Hf3ZrN4 in R-3m
functional: PET-MAD-S 1.6 (machine-learned potential)
formation energy: -1.9 eV per atom

ScInAlN3 in P3m1, neutral Sc vacancy, 24-atom cell, from the pure elements
functional: LDA
formation energy: 9.2 eV

Zr2Ni2In in P4/mbm, (100) surface, 7.1 Å film
functional: GGA-PBEsol
work function: 3.8 eV

Te (001) surface in Pm-3m, 9.6 Å thick layer
functional: r²SCAN
work function: 4.5 eV
measured: Te (P3121): work function 4.7 eV (polycrystal, preferred literature value)